Computed values

compound  system  method  remark  distance from the removed atom's site to the nearest zirconium after ionic relaxation [Å]  distance from the removed atom's site to the nearest platinum after ionic relaxation [Å]  distance from the removed atom's site to the nearest oxygen after ionic relaxation [Å]  distance from the removed atom's site to the nearest hafnium after ionic relaxation [Å]
a shorted capacitor of polar (Pca21) Hf0.5Zr0.5O2 (111) between Pt(111) electrodes  6 cation planes thick, ordered alloy, fcc Pt strained to fit the film, abrupt single-domain model, polarization counted from cubic fluorite, polarized from bottom to top, with one O vacancy just above cation plane 5 from the bottom (by its place in the cubic fluorite), on a site that is threefold in the bulk, one per 45 Å², neutral cell  r2SCAN+rVV10  not checked against measurements; an electrode reconstructed; the vacancy moved to another sort of site, and these values are for that one  2.30  2.47  2.11  2.11